Simulation summary

Crystal, Space group, Case, Functional, Remark, Surface energy [J/m2]
(010) orthorhombic zinc tin nitride surface, Pna21, -, r2SCAN, -, 1.6
(01-18) PdBiY4Se3 surface, R3m, -, r2SCAN+rVV10, -, 0.8
(100) BiLa4Se3 surface, Pm-3m, -, r2SCAN+rVV10, -, 0.7
Zr3TiO8, P21, (100) surface, r2SCAN+rVV10, -, 1.7
(001) RhRuZrY4N surface, I4mm, -, r2SCAN, -, 0.8
(01-12) Zr4Na3Se7 surface, R3, -, r2SCAN, perhaps lowered by a distortion, 0.4
(100) ZrLiSe2 surface, Fd-3m, -, r2SCAN, -, 0.4
(0001) MgYNaTeSe2 surface, R3m, -, r2SCAN, may be polar, 0.9
(10-14) Ta3CsO8 surface, R-3m, -, r2SCAN, -, 0.7
strontium tungsten oxide (SrWO4), P21/c, (100) facet, r2SCAN, -, 0.4
Cs2Se2S, Pmn21, (112) surface, r2SCAN, -, 0.2
(10-11) Ni3GeO8 surface, R-3m, NSP calculation, r2SCAN, may be polar, 2.1
(10-14) Mo4N3H surface, P63/mmc, -, PBEsol, -, 2.6
(103) Zn2SrSb2 surface, P4/nmm, -, r2SCAN+rVV10, -, 0.6
(010) SrCsAsSe4 surface, P21, -, r2SCAN+rVV10, -, 0.3
HfNb5, P-3m1, (01-12) surface, r2SCAN+rVV10, -, 2.6
(0001) ζ′-SnAu5 surface, -, -, r2SCAN, -, 0.7
(102) Tc2ScSiC surface, Cmcm, -, r2SCAN, -, 2.0
(100) CdCu2GeTe2S2 surface, C2, -, r2SCAN, -, 0.3
(112) Pb4CaSe5 surface, I4/m, -, r2SCAN+rVV10, -, 0.5
TiP2O7, Pc, (110) surface, r2SCAN+rVV10, may be polar, 0.9
BeGa2O4, I-4, (110) surface, r2SCAN, -, 1.0
wolframite-type ScNbO4, P2/c, (010) surface, r2SCAN, -, 1.0
(010) Cd2Cs4GeSiTe8 surface, Cc, -, r2SCAN+rVV10, -, 0.4
(010) GaCsOF2 surface, Pbcm, -, r2SCAN, -, 0.2
(11-23) MoWO6 surface, R3, -, r2SCAN+U, -, 0.7
(001) SnCuLaTe surface, P4/nmm, -, PBEsol, -, 0.7
(10-11) InHf2P surface, P63/mmc, -, r2SCAN, -, 1.4
(2-1-12) Mn2MgBaO6 surface, P-31m, -, r2SCAN, -, 0.9
(100) In3TlP4 surface, P-43m, -, r2SCAN+rVV10, -, 0.9
(110) Sc5SiSe4 surface, I4/m, -, r2SCAN, -, 0.7
(001) Ga3N2O2F11 surface, P21/c, -, r2SCAN+rVV10, -, 0.5